First-principles data

Formula  System  Functional  Remark  Result
α-cristobalite SiO2(101) with 4.9 single silanols per nm²  band of the Si-O stretch of OH bonded to La and Si (mixed with the Si-O stretch of OH bonded to Si; the lower in wavenumber of 2 such; one mode per cell) at the reacting site after the step La-O-H* + HfCl4 → La-O-HfCl3* + HCl (earlier: LaCp3 binds at O-H and loses Cp as CpH, then H2O replaces the grafted group's Cp with OH, releasing CpH (twice)), 1.6 nm² cell  rev-vdW-DF2  the product may have lower forms  average length of the stretching bonds 1.658 angstrom
Si(001)-(2×1) surface terminated with hydrogen except at the reaction site  band of the antisymmetric Ge-H stretch of GeH2 bonded to Ge and Si (one mode per cell) at the reacting site after the step Ge2H6(g) → Ge2H5* + H* (at the two atoms of one dimer (bare Si and bare Si)), 2.4 nm² cell  r²SCAN+rVV10  the product may have lower forms  average length of the stretching bonds 1.534 angstrom; axial component of the bond's Cartesian interatomic force constant 15.4 eV/Å²
a-InGaZnO$_4$ surface at a coverage of 6.9 OH/nm²  band of the antisymmetric C-H stretch of CH2 bonded to C and O (3 modes per cell) at the reacting site after the step O-H* + Si(OEt)4 → O-Si(OEt)3* + EtOH, 1.2 nm² cell  r²SCAN+rVV10  one small patch, and a learned potential made the glass; the product may have lower forms  average length of the stretching bonds 1.095 angstrom; axial component of the bond's Cartesian interatomic force constant 29.2 eV/Å²
β-Si3N4(0001) with 6.0 NH2 and 6.0 NH per nm²  band of the antisymmetric Si-O stretch of O bonded to C and Si (mixed with the skeletal bend at Si bonded to C, N and two O; one mode per cell) at the reacting site after the step N-H* + Si(nPr)(OMe)3 → N-Si(nPr)(OMe)2* + MeOH, 1.5 nm² cell  PBEsol  the product may have lower forms  average length of the stretching bonds 1.657 angstrom
bare Ir(111) surface  band of the antisymmetric C-H stretch of CH3 bonded to N (the 3rd highest in wavenumber of 3 such; 2 modes per cell) at the reacting site after the step Ti(NMe2)4 → Ti(NMe2)3* + NMe2*, 1.0 nm² cell  rev-vdW-DF2  the product may have lower forms  average length of the stretching bonds 1.112 angstrom
hydroxylated tetragonal SrTiO3(001), SrO-ended, with 3.3 OH that bridge two Sr and 3.3 lattice OH per nm²  band of the Ti-O stretch of OH bonded to two Sr and Ti (mixed with the symmetric Sr-O stretch of OH bonded to two Sr and Ti; skeletal bend at OH bonded to two Sr and Ti; 3 modes per cell), 1.2 nm² cell  PBEsol  the real surface's full reconstruction is left out  average length of the stretching bonds 2.069 angstrom
bare Mo(110) surface  band of the C-C stretch of CH2 bonded to C and two Mo (mixed with the wag of CH2 bonded to C and two Mo; one mode per cell) at the reacting site after the step Et* → CH2=CH2* + H* (earlier: Et is adsorbed alone), 1.1 nm² cell  r²SCAN+rVV10  the product may have lower forms  average length of the stretching bonds 1.498 angstrom; axial component of the bond's Cartesian interatomic force constant 18.1 eV/Å²; participation of the named motion in the band 62 %
bare Ru(0001) surface  band of the symmetric C-H stretch of CH2 bonded to N and Ru (mixed with the symmetric C-H stretch of CH3 bonded to N; one mode per cell) at the reacting site after the step NMe2* → MeN=CH2* + H* (earlier: NMe2 is adsorbed alone), 1.0 nm² cell  PBEsol  the product may have lower forms  average length of the stretching bonds 1.110 angstrom